crystal  space group  functional  near-Fermi-level density of states (DOS, window half-width ≈ 0.2 eV) [states/eV per atom]  average Fermi velocity [10⁵ m/s]  Hill shear modulus [GPa]  isotropic Young's modulus in the Voigt–Reuss–Hill (VRH) scheme [GPa]  elastic modulus C11 [GPa]  elastic modulus C12 [GPa]
IrPt  R-3m, #166  GGA-PBEsol  1.324  4.888  146.2  383.5  524.4  267.3